At the r²SCAN level, hexagonal Ir3SrLi2 (space group P6/mmm) shows a density of 11.06 g/cm³, a cohesive energy of 4.62 eV/atom and a states at Fermi level of 0.33 per eV per atom.
At the PBE level, double perovskite OsYBa2O6 shows a density of 7.23 g/cm³, an energy above competing phases of -49 meV/atom and a cohesive energy of 6.00 eV/atom.